Calculated properties

PBEsol ΔSCF on r²SCAN+rVV10 geometries predicts that a surface Al atom (bonded to 3 O, and to N of the adsorbate; 0.4 Å above the adsorbate-free surface's top heavy atom) beside intact adsorbed SiH2(NEt2)2 on clean (0001)-oriented α-Al2O3 surface (adsorption density 0.73 nm⁻²) (remark: its lab check passed, but had no case like this; partly dissociated, with a bond stretched by over 18%; its calibration, in a metal, may not carry over) has a binding energy Eb of the aluminum 2p3/2 level with respect to the vacuum level of the surface without adsorbates (calibrated to one measured line) of 78.22 eV.